DFT results

Within DFT-r2SCAN, the Sc_Zr–Cl_O complex in m-O2Zr (charge +2, on the O site with 3 Zr at 2.05 to 2.16 Å) is found to have a Bader charge of Zr (one atom 3.8 Å from the defect's centre) of 2.66 e, a Bader charge of O (one atom 4.6 Å from the defect's centre) of -1.34 e and a Bader charge of O (one atom 5.0 Å from the defect's centre) of -1.33 e.